Compound, Case, Functional, Remark, Magnitude of the electrostatic potential step across a lone α-In2Se3-type Al2Te3 layer on this lattice [V]
bilayer of α-In2Se3-type Al2Te3 (fourfold side down) sliding from AbBcA BaAcB to AbBcA CbBaC stacking, "stacking notation starts at the bottom, capitals mark anions", r2SCAN+rVV10, not checked against measurements, 1.431